Relaxed structures from a DFT study of an ordered monolayer of the thiol C8H18S (R-SH → RS* + H*, R = octyl, H* on a surface anion) on bare RuO2(110)

They can include metastable forms, forms that only their symmetry keeps from distorting, and reference structures, such as a clean host or a free molecule. Many lattices were held, and may come from another functional. Learned potentials proposed many of the starting structures, and made any amorphous part.

A slab (16 C, 36 H, 24 O, 12 Ru and 2 S atoms), relaxed in rev-vdW-DF2 with the first 12 atoms held:
90
Lattice="5.1393 -3.4846 0 3.544 5.2269 0 0 0 42" pbc="T T F"
O 2.57 -1.742 1
O 0 0 1
Ru 3.855 -2.614 2.229
O 4.937 -1.017 2.229
Ru 1.285 -0.871 2.229
O 2.367 0.725 2.229
Ru 4.342 0.871 2.229
O 6.316 1.017 2.229
Ru 1.772 2.613 2.229
O 3.747 2.759 2.229
O 2.57 -1.742 3.457
O 0 0 3.457
O 4.342 0.873 4.16
O 1.773 2.614 4.16
O 4.542 -1.597 5.384
Ru 0.003 0.003 5.38
Ru 5.627 0.001 5.408
O 1.976 0.142 5.384
O 6.713 1.599 5.385
Ru 3.058 1.743 5.407
O 4.141 3.344 5.386
Ru 6.114 3.483 5.38
O 6.908 -0.871 6.651
O 4.345 0.874 6.654
O 5.143 -3.473 7.309
O 6.118 3.478 7.309
Ru 3.86 -2.611 8.51
Ru 1.289 -0.87 8.499
O 4.936 -1.017 8.627
O 2.356 0.707 8.599
O 6.319 1.026 8.628
O 3.758 2.784 8.592
Ru 4.327 0.863 8.678
Ru 1.785 2.629 8.669
O 0.012 0 9.841
O 6.113 3.481 9.846
H 0.452 0.65 10.433
H 5.662 2.81 10.409
S 4.215 1.154 10.975
S 1.868 2.388 10.97
H 7.363 1.217 11.511
H 2.757 -0.643 11.629
C 3.611 -0.154 12.114
C 7.553 0.285 12.056
H 4.426 -0.893 12.184
H 3.508 3.657 12.153
C 6.862 0.25 13.422
H 2.254 0.895 13.414
H 5.985 0.918 13.395
C 3.258 0.442 13.474
H 6.469 -0.762 13.627
H 3.952 1.27 13.714
H 8.161 1.675 14.436
H 2.567 -1.377 14.458
C 3.296 -0.56 14.63
C 7.773 0.648 14.585
H 3.518 3.466 14.6
H 4.295 -1.036 14.672
C 7.039 0.55 15.923
H 6.218 1.294 15.948
H 6.55 -0.443 15.985
C 3.009 0.138 15.961
H 1.968 0.517 15.962
H 3.658 1.034 16.033
H 8.405 1.73 17.124
H 3.615 3.478 17.114
H 2.566 -1.605 17.178
H 4.272 -1.126 17.176
C 3.239 -0.725 17.199
C 7.928 0.731 17.151
H 6.667 -0.427 18.471
C 3.03 0.051 18.5
H 1.992 0.437 18.533
C 7.161 0.565 18.463
H 3.688 0.944 18.497
H 6.342 1.312 18.505
H 4.352 -1.133 19.729
H 8.541 1.685 19.69
H 3.7 3.427 19.67
C 2.895 4.187 19.708
H 2.668 -1.672 19.753
C 3.307 -0.769 19.759
C 3.073 0.02 21.046
C 7.246 0.554 21.009
H 6.749 -0.429 21.06
H 2.025 0.354 21.119
H 3.711 0.919 21.081
H 6.463 1.327 21.085
H 3.296 -0.582 21.941
H 7.896 0.647 21.893

A slab (16 C, 36 H, 24 O, 12 Ru and 2 S atoms), relaxed in rev-vdW-DF2 with the first 12 atoms held:
90
Lattice="5.1393 -3.4846 0 3.544 5.2269 0 0 0 42" pbc="T T F"
O 2.57 -1.742 1
O 0 0 1
Ru 3.855 -2.614 2.229
O 4.937 -1.017 2.229
Ru 1.285 -0.871 2.229
O 2.367 0.725 2.229
Ru 4.342 0.871 2.229
O 6.316 1.017 2.229
Ru 1.772 2.613 2.229
O 3.747 2.759 2.229
O 2.57 -1.742 3.457
O 0 0 3.457
O 4.341 0.872 4.166
O 1.776 2.614 4.166
Ru 2.573 -1.74 5.373
O 4.546 -1.598 5.379
Ru 5.628 0.001 5.415
O 1.972 0.146 5.384
O 6.71 1.6 5.382
Ru 3.058 1.743 5.419
O 4.145 3.34 5.388
Ru 3.544 5.226 5.374
O 6.905 -0.864 6.666
O 4.35 0.865 6.669
O 2.59 -1.73 7.3
O 8.676 1.744 7.3
Ru 3.861 -2.607 8.5
Ru 1.292 -0.864 8.481
O 2.345 0.714 8.593
O 3.776 2.788 8.586
O 4.942 -1.022 8.662
Ru 4.335 0.892 8.682
O 6.318 1.038 8.65
Ru 1.784 2.612 8.678
O 2.583 -1.718 9.837
O 3.541 5.203 9.84
H 3.059 -1.04 10.365
H 3.068 4.513 10.357
S 3.924 0.939 10.987
S 2.177 2.58 10.981
H 5.616 -2.523 11.333
H 5.251 2.842 11.474
H 6.074 1.34 11.89
C 6.03 -1.739 11.984
C 5.121 1.891 12.005
H 5.253 -0.962 12.105
H 2.13 0.452 13.179
C 1.333 1.201 13.33
H 8.455 1.444 13.481
C 4.754 2.088 13.468
H 3.78 2.604 13.533
H 4.077 0.073 13.885
H 5.497 2.801 13.88
H 1.762 2.002 13.96
C 5.307 -2.939 14.08
H 4.476 -2.215 14.181
H 5.758 0.387 14.342
C 4.745 0.832 14.334
H 1.405 -0.681 15.365
C 0.588 0.059 15.467
H 3.298 1.591 15.746
C 4.296 1.112 15.766
H 2.596 3.788 15.777
H 1.02 0.911 16.026
H 3.584 -0.889 16.166
H 4.978 1.854 16.225
C 8.14 1.197 16.294
H 7.304 1.921 16.353
C 4.235 -0.133 16.647
H 5.241 -0.589 16.706
H 4.277 3.586 17.662
C 3.436 4.305 17.71
H 2.692 0.56 17.991
C 3.719 0.152 18.055
H 1.961 2.777 18.093
H 0.293 -0.02 18.213
H 3.105 -1.868 18.503
H 6.588 0.923 18.541
H 4.332 0.95 18.517
C 7.451 0.232 18.559
H 4.746 -1.476 19.032
C 3.718 -1.072 18.968
C 2.722 3.452 20.006
H 3.586 2.77 20.058
H 2.166 -0.379 20.334
C 3.195 -0.772 20.371
H 3.009 4.389 20.511
H 7.042 -0.487 20.585
H 3.82 -0.016 20.872
H 3.187 -1.672 21.004

A slab (16 C, 36 H, 24 O, 12 Ru and 2 S atoms), relaxed in rev-vdW-DF2 with the first 12 atoms held:
90
Lattice="5.1393 -3.4846 0 3.544 5.2269 0 0 0 42" pbc="T T F"
O 2.57 -1.742 1
O 0 0 1
Ru 3.855 -2.614 2.229
O 4.937 -1.017 2.229
Ru 1.285 -0.871 2.229
O 2.367 0.725 2.229
Ru 4.342 0.871 2.229
O 6.316 1.017 2.229
Ru 1.772 2.613 2.229
O 3.747 2.759 2.229
O 2.57 -1.742 3.457
O 0 0 3.457
O 4.342 0.871 4.16
O 1.773 2.614 4.16
O 4.542 -1.598 5.386
Ru 0.003 0.002 5.382
Ru 5.627 0.001 5.407
O 1.976 0.141 5.385
O 6.713 1.598 5.386
Ru 3.058 1.743 5.406
O 4.141 3.343 5.386
Ru 6.114 3.482 5.382
O 4.344 0.876 6.651
O 1.77 2.61 6.651
O 5.144 -3.476 7.31
O 6.115 3.475 7.311
Ru 3.859 -2.615 8.511
Ru 1.289 -0.873 8.503
O 4.938 -1.019 8.621
O 2.355 0.71 8.605
O 6.316 1.024 8.627
O 3.756 2.779 8.599
Ru 4.327 0.858 8.679
Ru 1.785 2.631 8.671
O 0.015 0.005 9.843
O 6.115 3.479 9.835
H 0.457 0.665 10.424
H 5.679 2.839 10.443
S 4.264 1.08 10.987
S 1.821 2.428 10.989
H 2.479 -0.372 11.634
H 7.482 1.232 11.552
H 4.059 -1.108 11.979
C 3.469 -0.183 12.066
C 7.536 0.287 12.105
H 3.46 3.559 12.313
H 5.764 0.854 13.148
C 6.691 0.31 13.375
C 3.356 0.323 13.513
H 1.212 0.429 13.463
H 3.519 1.418 13.542
H 6.394 -0.719 13.651
H 4.149 -0.119 14.135
C 1.993 0.034 14.138
H 1.828 -1.061 14.193
H 7.678 1.994 14.332
C 7.371 0.959 14.579
H 3.165 3.894 14.81
C 1.85 0.664 15.528
H 2.327 1.663 15.513
H 0.782 0.843 15.748
H 5.642 1.679 15.69
C 6.478 0.963 15.825
H 6.009 -0.034 15.934
H 3.507 -0.374 16.492
C 2.442 -0.142 16.685
H 1.919 -1.117 16.756
C 7.242 1.283 17.11
H 7.632 2.319 17.068
H 2.993 4.108 17.165
C 2.312 0.606 18.014
H 2.916 1.535 17.968
H 1.261 0.935 18.139
H 5.984 0.085 18.395
C 6.422 1.103 18.385
H 5.565 1.806 18.382
H 3.777 -0.523 19.135
C 2.723 -0.205 19.241
H 2.123 -1.134 19.277
H 7.724 2.302 19.625
C 7.25 1.304 19.655
H 2.941 4.056 19.658
C 2.543 0.573 20.544
H 3.139 1.501 20.536
H 1.487 0.857 20.688
C 6.431 1.161 20.936
H 5.951 0.17 20.992
H 5.632 1.92 20.98
H 2.856 -0.017 21.42
H 7.057 1.281 21.834

A slab (16 C, 36 H, 36 O, 18 Ru and 2 S atoms), relaxed in rev-vdW-DF2 with the first 18 atoms held:
108
Lattice="-1.5952 8.7116 0 -6.1137 -3.4846 0 0 0 42" pbc="T T F"
O 0 0 1
O -2.569 1.742 1
O -5.139 3.484 1
O -6.316 -1.017 2.229
Ru -4.341 -0.871 2.229
O -2.367 -0.726 2.229
Ru -1.285 0.871 2.229
O -4.937 1.017 2.229
Ru -3.854 2.613 2.229
O -2.772 4.21 2.229
Ru -6.424 4.356 2.229
Ru -0.797 4.356 2.229
O -5.341 5.952 2.229
Ru -3.367 6.098 2.229
O -1.393 6.244 2.229
O 0 0 3.457
O -2.569 1.742 3.457
O -5.139 3.484 3.457
O -4.336 -0.871 4.139
O -0.799 4.363 4.142
O -3.364 6.096 4.139
Ru -6.113 -3.48 5.4
O -1.967 -0.141 5.387
Ru -5.637 0.012 5.369
O -4.538 1.604 5.394
Ru -2.566 1.744 5.401
O -0.598 1.889 5.38
O -7.114 3.346 5.394
Ru -5.139 3.486 5.398
O -3.167 3.626 5.39
Ru -2.085 5.228 5.387
O -5.738 5.37 5.39
Ru -4.632 6.959 5.367
O -4.33 -0.871 6.572
O -0.802 4.357 6.63
O -3.368 6.092 6.633
O -0.008 0.011 7.335
O -2.553 1.76 7.337
O -5.135 3.492 7.344
Ru -4.342 -0.859 8.458
O -4.9 1.018 8.55
O -6.301 -1.021 8.569
O -2.383 -0.687 8.596
Ru -6.884 0.882 8.629
Ru -1.281 0.883 8.579
Ru -3.852 2.649 8.59
Ru -6.421 4.347 8.583
O -5.361 5.976 8.565
O -1.418 6.245 8.61
O -2.751 4.242 8.681
Ru -3.391 6.119 8.673
O -5.149 3.486 9.692
O -6.083 -3.467 9.934
O -2.561 1.778 9.946
H -2.071 2.454 10.482
H -1.998 8.074 10.541
H -5.087 -0.92 10.625
S -6.699 0.88 10.919
S -3.529 6.463 10.984
H -4.303 0.627 11.145
C -5.168 -0.036 11.315
H -3.539 4.065 11.27
H -5.826 5.033 11.875
C -3.675 4.914 11.954
H -6.251 -2.428 12.405
H -5.279 2.696 12.503
H -1.188 2.457 12.625
C -5.043 4.836 12.629
C -5.202 -0.567 12.75
H -2.856 4.904 12.692
H -4.241 -1.075 12.941
C -6.379 -1.509 13.007
H -1.347 7.175 13.234
C -5.312 3.478 13.285
H -5.243 0.292 13.442
H -5.121 5.635 13.39
H -0.967 4.823 13.93
H -4.514 3.24 14.015
C -6.674 3.46 13.981
H -1.702 -0.141 14.053
H -2.627 1.359 14.154
C -0.509 1.616 14.471
C -1.794 0.801 14.63
C -7.023 2.148 14.681
H -6.708 4.278 14.725
H -3.031 6.056 14.768
H -5.762 -2.43 14.881
H -0.582 2.542 15.07
H -2.703 3.605 15.249
H -6.208 1.868 15.378
C -2.232 5.699 15.449
H -3.372 -1.257 15.608
H -4.282 0.255 15.66
C -2.176 0.482 16.074
C -2.653 4.361 16.055
H -4.797 4.768 16.108
C -3.481 -0.311 16.172
H -2.154 6.46 16.248
H -1.359 -0.085 16.56
H -2.276 1.424 16.647
H -1.866 4.011 16.75
C -3.996 4.42 16.783
H -4.291 3.432 17.171
H -4.84 -1.201 17.635
C -3.908 -0.613 17.607
H -3.957 5.118 17.635
H -3.133 -1.187 18.141
H -4.08 0.317 18.173

A slab (16 C, 36 H, 36 O, 18 Ru and 2 S atoms), relaxed in rev-vdW-DF2 with the first 18 atoms held:
108
Lattice="7.7089 -5.2269 0 3.544 5.2269 0 0 0 42" pbc="T T F"
O 5.139 -3.485 1
O 2.57 -1.742 1
O 0 0 1
Ru 6.424 -4.356 2.229
O 7.507 -2.76 2.229
Ru 3.855 -2.614 2.229
O 4.937 -1.017 2.229
Ru 1.285 -0.871 2.229
Ru 6.911 -0.871 2.229
O 8.886 -0.725 2.229
O 2.367 0.725 2.229
Ru 4.342 0.871 2.229
O 6.316 1.017 2.229
Ru 1.772 2.613 2.229
O 3.747 2.759 2.229
O 5.139 -3.485 3.457
O 2.57 -1.742 3.457
O 0 0 3.457
O 6.914 -0.863 4.14
O 4.347 0.875 4.138
O 1.779 2.617 4.139
Ru 5.138 -3.48 5.402
O 7.11 -3.339 5.385
Ru 2.577 -1.742 5.407
Ru 8.186 -1.73 5.368
O 4.545 -1.596 5.382
O 9.284 -0.135 5.399
Ru 0.005 0.006 5.403
Ru 5.625 0.003 5.382
O 1.979 0.141 5.386
O 6.71 1.6 5.39
Ru 3.079 1.735 5.366
O 4.151 3.347 5.401
O 6.892 -0.871 6.626
O 4.35 0.86 6.631
O 1.782 2.609 6.566
O 7.727 -5.198 7.346
O 5.139 -3.451 7.333
O 2.59 -1.728 7.346
Ru 9.476 -2.591 8.453
O 8.908 -0.714 8.499
Ru 6.442 -4.343 8.586
O 7.517 -2.738 8.562
Ru 3.875 -2.594 8.586
Ru 6.924 -0.853 8.616
Ru 1.272 -0.844 8.589
O 2.374 0.76 8.568
O 6.318 1.045 8.599
O 3.729 2.774 8.572
O 4.944 -0.998 8.706
Ru 4.346 0.89 8.662
O 7.708 -5.211 9.715
O 5.164 -3.484 9.925
O 6.095 3.485 9.9
H 8.773 -2.675 10.519
H 8.252 1.052 10.495
H 5.667 2.822 10.51
S 7.265 -0.79 10.914
S 4.195 1.241 10.967
H 9.653 -1.201 11.125
C 8.743 -1.814 11.244
H 4.479 -1.135 11.311
H 2.124 -0.438 12.032
C 4.276 -0.285 11.976
H 6.618 -3.1 12.236
H 7.803 -4.405 12.372
C 8.635 -2.416 12.643
C 2.97 -0.478 12.742
H 5.13 -0.181 12.667
C 7.504 -3.434 12.81
H 6.611 2.579 12.816
H 1.899 2.355 12.899
H 8.48 -1.585 13.351
H 2.828 0.36 13.449
C 2.928 -1.799 13.515
H 4.323 3.249 13.528
H 8.75 0.723 13.875
H 3.776 -1.845 14.228
C 7.12 -3.591 14.28
H 10.046 -0.425 14.26
C 5.15 3.265 14.266
C 9.622 0.557 14.54
H 5.214 1.115 14.511
H 6.739 -2.619 14.65
H 8.027 -3.807 14.88
H 4.98 4.16 14.897
C 5.071 2.015 15.14
H 2.907 1.972 15.176
H 7.265 -0.461 15.573
C 3.747 1.903 15.896
H 5.91 2.017 15.864
H 8.582 -1.572 15.967
H 3.703 -0.253 16.026
C 9.148 0.507 15.993
C 8.13 -0.604 16.249
H 8.707 1.485 16.27
H 3.636 2.776 16.57
H 10.021 0.365 16.66
C 3.606 0.614 16.707
H 1.424 0.583 16.771
H 4.449 0.537 17.418
C 2.281 0.529 17.464
C 7.643 -0.673 17.694
H 6.912 -1.485 17.834
H 2.194 -0.412 18.029
H 7.16 0.271 17.998
H 2.177 1.363 18.178
H 8.483 -0.854 18.385

A slab (16 C, 36 H, 36 O, 18 Ru and 2 S atoms), relaxed in rev-vdW-DF2 with the first 18 atoms held:
108
Lattice="-1.5952 8.7116 0 -6.1137 -3.4846 0 0 0 42" pbc="T T F"
O 0 0 1
O -2.569 1.742 1
O -5.139 3.484 1
O -6.316 -1.017 2.229
Ru -4.341 -0.871 2.229
O -2.367 -0.726 2.229
Ru -1.285 0.871 2.229
O -4.937 1.017 2.229
Ru -3.854 2.613 2.229
O -2.772 4.21 2.229
Ru -6.424 4.356 2.229
Ru -0.797 4.356 2.229
O -5.341 5.952 2.229
Ru -3.367 6.098 2.229
O -1.393 6.244 2.229
O 0 0 3.457
O -2.569 1.742 3.457
O -5.139 3.484 3.457
O -4.326 -0.859 4.14
O -6.904 0.883 4.139
O -3.366 6.105 4.14
Ru -6.108 -3.477 5.402
Ru -3.053 -1.738 5.388
O -1.966 -0.14 5.397
Ru -5.602 -0.003 5.367
O -4.528 1.61 5.407
Ru -2.557 1.748 5.402
O -0.587 1.89 5.373
O -7.108 3.353 5.4
Ru -5.135 3.494 5.4
O -3.165 3.631 5.383
Ru -2.096 5.245 5.367
O -5.735 5.377 5.377
O -4.34 -0.88 6.639
O -6.908 0.87 6.563
O -3.375 6.102 6.632
O -6.079 -3.444 7.335
O -2.533 1.762 7.336
O -5.121 3.55 7.344
Ru -6.888 0.91 8.441
O -4.935 1.06 8.525
O -6.307 -0.969 8.639
Ru -4.325 -0.826 8.643
O -2.326 -0.706 8.594
Ru -1.252 0.898 8.577
Ru -3.848 2.661 8.566
O -2.724 4.231 8.554
Ru -6.383 4.399 8.609
O -1.355 6.268 8.556
O -5.313 6.013 8.723
Ru -3.333 6.124 8.664
O -5.102 3.51 9.706
O -6.089 -3.463 9.947
O -2.571 1.772 9.87
H -3.021 1.067 10.444
H -2.031 8.081 10.541
H -5.77 1.311 10.848
S -4.161 -0.518 10.94
S -2.922 6.037 10.958
H -1.24 2.921 11.148
H -5.234 5.429 11.256
C -5.519 0.516 11.582
C -4.385 5.555 11.942
C -0.646 3.228 12.025
H -3.819 3.467 12.107
H -5.961 -2.249 12.28
H -5.063 1.034 12.443
H -2.379 1.23 12.632
H -1.279 3.944 12.582
H -4.612 6.401 12.611
H -6.183 3.519 12.686
C -4.166 4.287 12.761
C -0.373 1.996 12.888
C -1.662 1.403 13.458
C -5.475 3.89 13.454
H -3.374 4.46 13.513
H -2.66 8.034 13.535
H -5.801 -1.228 13.72
H -5.949 4.788 13.893
H -3.518 -0.578 14.086
H -4.714 1.981 14.148
H -2.142 2.147 14.124
C -1.466 0.094 14.222
H -1.181 5.554 14.241
C -5.299 2.832 14.545
C -2.754 -0.412 14.873
H -0.695 0.235 15.006
H -3.76 6.224 15.024
C -6.631 2.318 15.093
H -5.979 0.287 15.423
H -4.69 3.249 15.371
H -3.164 0.378 15.532
H -4.641 -2.38 15.587
H -7.142 3.131 15.643
H -2.393 3.888 15.631
C -4.166 7.015 15.681
C -6.494 1.088 15.989
C -3.861 -2.182 16.341
C -1.722 4.04 16.497
H -3.396 7.186 16.456
H -1.129 1.947 16.656
H -5.837 1.32 16.85
H -5.297 5.598 16.909
H -4.26 -1.426 17.037
H -2.209 4.807 17.126
C -1.594 2.731 17.276
H -2.577 2.359 17.607
H -0.966 2.86 18.172

A slab (8 C, 18 H, 24 O, 12 Ru and 1 S atoms), relaxed in rev-vdW-DF2 with the first 12 atoms held:
63
Lattice="5.1393 -3.4846 0 3.544 5.2269 0 0 0 42" pbc="T T F"
O 2.57 -1.742 1
O 0 0 1
Ru 3.855 -2.614 2.229
O 4.937 -1.017 2.229
Ru 1.285 -0.871 2.229
O 2.367 0.725 2.229
Ru 4.342 0.871 2.229
O 6.316 1.017 2.229
Ru 1.772 2.613 2.229
O 3.747 2.759 2.229
O 2.57 -1.742 3.457
O 0 0 3.457
O 4.346 0.876 4.137
O 1.775 2.619 4.134
Ru 2.574 -1.739 5.41
O 4.545 -1.601 5.388
Ru 0.004 0.002 5.403
Ru 5.64 -0.007 5.364
O 1.973 0.145 5.386
O 6.716 1.603 5.399
Ru 3.048 1.755 5.363
O 4.147 3.346 5.396
O 4.336 0.868 6.574
O 1.772 2.612 6.62
O 0.014 0.007 7.336
O 2.582 -1.725 7.364
Ru 4.355 0.875 8.466
O 6.317 1.017 8.548
Ru 3.861 -2.614 8.608
O 4.942 -1 8.612
Ru 1.293 -0.867 8.619
Ru 6.912 -0.869 8.624
O 2.394 0.74 8.595
O 3.752 2.746 8.599
O 2.585 -1.736 9.705
O 3.54 5.22 9.986
H 8.204 1.05 10.533
H 4.855 1.317 10.602
S 1.863 2.64 10.936
H 4.638 -1.238 11.028
C 5.32 -0.589 11.594
C 4.826 0.851 11.627
H 5.108 3.702 11.809
H 3.761 0.845 11.917
H 6.674 1.824 12.227
H 5.366 -0.977 12.627
C 5.625 1.75 12.574
C 5.047 3.15 12.764
H 1.76 0.647 13.01
H 3.974 3.076 13.018
H 3.31 -1.254 13.623
H 5.665 1.236 13.555
C 2.227 -1.284 13.851
C 1.703 0.145 13.996
H 2.057 2.942 14.195
H 0.627 0.116 14.261
H 3.537 0.984 14.768
H 5.68 3.414 14.821
C 2.463 0.971 15.034
C 1.95 2.406 15.152
H 6.021 -1.059 15.428
H 2.503 2.977 15.914
H 2.399 0.47 16.017

A slab (8 C, 18 H, 24 O, 12 Ru and 1 S atoms), relaxed in rev-vdW-DF2 with the first 12 atoms held:
63
Lattice="0.9744 6.9692 0 -5.1393 3.4846 0 0 0 42" pbc="T T F"
O 0 0 1
O -2.569 1.742 1
Ru -1.285 0.871 2.229
O -0.202 2.467 2.229
Ru -3.854 2.613 2.229
O -2.772 4.21 2.229
Ru -0.797 4.356 2.229
Ru -3.367 6.098 2.229
O -1.393 6.244 2.229
O -3.962 7.986 2.229
O 0 0 3.457
O -2.569 1.742 3.457
O -0.795 4.358 4.128
O -3.364 6.103 4.133
Ru -2.568 1.743 5.408
O -0.6 1.887 5.395
Ru -5.136 3.489 5.415
Ru 0.473 3.498 5.358
O -3.164 3.625 5.394
Ru -2.064 5.217 5.358
O -0.992 6.83 5.396
O -3.565 8.576 5.396
O -3.37 6.092 6.55
O -0.792 4.36 6.629
O -2.567 1.75 7.348
O -5.137 3.486 7.37
Ru -3.366 6.101 8.42
Ru -1.281 0.877 8.629
O -0.183 2.483 8.602
Ru -3.845 2.623 8.634
O -2.765 4.239 8.599
O -1.427 6.263 8.583
O -3.933 7.96 8.623
Ru -0.779 4.369 8.651
O 0.953 6.939 9.709
O -2.554 1.765 10.02
H -2.084 2.475 10.528
S -0.864 4.543 10.927
H -4.29 5.33 10.919
H -3.626 7.685 11.246
C -4.539 7.328 11.756
C -4.572 5.803 11.882
H -0.468 1.978 12.077
H -3.466 3.326 12.081
H 0.585 4.307 12.759
H -2.625 5.608 12.804
C -3.661 5.273 12.988
C -3.701 3.747 13.076
H -1.59 8.196 13.166
H -4.734 3.419 13.298
H -1.709 3.507 13.881
H -3.966 5.716 13.956
C -2.738 3.168 14.113
H -0.604 6.078 14.198
C -1.788 8.609 14.176
H -2.806 8.269 14.447
H -0.741 1.413 14.902
H -2.975 3.582 15.113
C -0.789 6.496 15.202
C -0.779 8.024 15.167
H -1.766 6.111 15.539
H -0.018 6.098 15.881
H -1.961 1.452 16.177

A slab (8 C, 18 H, 24 O, 12 Ru and 1 S atoms), relaxed in rev-vdW-DF2 with the first 12 atoms held:
63
Lattice="5.1393 -3.4846 0 3.544 5.2269 0 0 0 42" pbc="T T F"
O 2.57 -1.742 1
O 0 0 1
Ru 3.855 -2.614 2.229
O 4.937 -1.017 2.229
Ru 1.285 -0.871 2.229
O 2.367 0.725 2.229
Ru 4.342 0.871 2.229
O 6.316 1.017 2.229
Ru 1.772 2.613 2.229
O 3.747 2.759 2.229
O 2.57 -1.742 3.457
O 0 0 3.457
O 4.342 0.87 4.138
O 1.77 2.611 4.135
O 4.541 -1.603 5.393
Ru 0.002 -0.001 5.4
Ru 5.638 -0.011 5.367
O 1.973 0.14 5.391
O 6.715 1.598 5.393
Ru 3.045 1.75 5.366
O 4.143 3.344 5.391
Ru 6.115 3.481 5.409
O 4.339 0.875 6.577
O 1.781 2.62 6.627
O 0.012 0.006 7.331
O 6.114 3.478 7.362
Ru 4.352 0.892 8.47
Ru 3.87 -2.604 8.606
O 4.934 -0.986 8.579
Ru 1.297 -0.862 8.611
Ru 6.902 -0.848 8.632
O 2.392 0.748 8.587
O 6.317 1.027 8.581
O 3.741 2.76 8.618
O 2.585 -1.736 9.702
O 0.021 0.004 9.976
H 0.545 0.658 10.518
H 4.827 1.376 10.561
H 4.403 -1.13 10.993
S 6.828 -0.979 10.951
C 5.155 -0.559 11.562
C 4.772 0.913 11.586
H 5.07 3.74 11.818
H 3.709 0.974 11.877
H 6.651 1.847 12.141
C 5.615 1.774 12.525
H 5.15 -0.945 12.596
C 5.028 3.165 12.76
H 1.695 0.644 13.049
H 3.956 3.073 13.013
H 5.68 1.237 13.494
H 3.282 -1.246 13.648
C 2.197 -1.287 13.867
C 1.664 0.135 14.033
H 7.123 -0.557 14.201
H 0.595 0.096 14.323
H 3.507 0.999 14.758
H 5.648 3.392 14.826
C 2.439 0.973 15.05
C 1.908 2.402 15.168
H 5.986 -1.077 15.469
H 2.471 2.99 15.911
H 2.405 0.477 16.038
